Calculated properties

harmonic transition-state theory on optB88-vdW//rev-vdW-DF2 run on cyclo[C(C)CCHCHCHCH]* + O* → cyclo[C(C)CCCHCHCH]* + OH* on Ru(101̄5) (remark: the same calculation in rev-vdW-DF2 missed its lab check on barriers) finished: 200 °C forward rate constant per site at unit coverages, log10(k/s⁻¹) = -4.9, 300 °C forward rate constant per site at unit coverages, log10(k/s⁻¹) = -1.8, 400 °C forward rate constant per site at unit coverages, log10(k/s⁻¹) = 0.4, log10 of the reverse rate constant in s⁻¹ at 300 °C, per site at unit coverages = 4.3